Simulation summary

Sc2HfNbGe2 [#115], constrained to the Sc2TiNbGe2 lattice by GGA-PBEsol -> density of states within about 0.2 eV of the Fermi level 0.842 states/eV per atom
TlFeB2O6 [#148] by HSE (remark: not the ground state) -> largest spin moment on one atom 4.239 μB
TeO2 [#43], pressure: 5 GPa by r²SCAN -> lowest optical phonon at the zone centre (negative if imaginary) 156.0 cm⁻¹
V3Ag2 [#69] by HSE -> volume 15 Å³/atom
VGa [#63], -0.75% (001) biaxial strain by HSE -> density of states within about 0.2 eV of the Fermi level 0.216 states/eV per atom, mean Fermi velocity 4.288 10⁵ m/s
MnOs2Al3 [#65], constrained to the MnFe2Al3 lattice by GGA-PBEsol -> net magnetic moment 0.0 μB/atom
Lu2Pb2O7 [Fd-3m] by GGA-PBEsol -> calculated smallest direct gap 0.962 eV
Ti4WC4 [#87] by r²SCAN -> density of states within about 0.2 eV of the Fermi level 0.412 states/eV per atom
LN-type ZnSnO3, +3% (11-20) biaxial strain, out-of-plane dimension fixed by r²SCAN -> static dielectric constant 21
Co2IrSi3 [#123], constrained to the Ru2IrSi3 lattice by DFT-LDA -> net magnetic moment 0.0 μB/atom
CaCuSi3 [#107] by GGA-PBEsol -> lowest optical phonon at the zone centre (negative if imaginary) 130.3 cm⁻¹, resistivity from phonons at 300 K (in the basal plane) 10.28 μΩ cm, resistivity from phonons at 300 K (along c) 42.58 μΩ cm, electron-phonon coupling constant λ 0.393, electrons' mean free path at 300 K 12.82 nm
GeSi2C3 [#156] by r²SCAN -> lowest optical phonon at the zone centre (negative if imaginary) 118.5 cm⁻¹, mean electronic relative permittivity 6.899, long-wavelength refractive index (mean over directions) 2.627, birefringence (extraordinary less ordinary index) 0.048